{"formula": "monoclinic HfO₂(-111) bearing 2.3 terminal and 2.3 bridging OH groups per nm², after uptake of 3.1 HCl per nm²", "case": "1.31 nm² cell", "xc": "r2SCAN+rVV10", "remark": "a rebuilt layer, which a real surface needn't reach; from a provisional projection", "bond-averaged Cl-Hf ICOHP for added Cl atoms with Hf coordination number 1 [eV]": -3.70, "average covalent bond order ICOBI between Cl and Hf for newly added Cl bonded to 1 Hf": 0.57}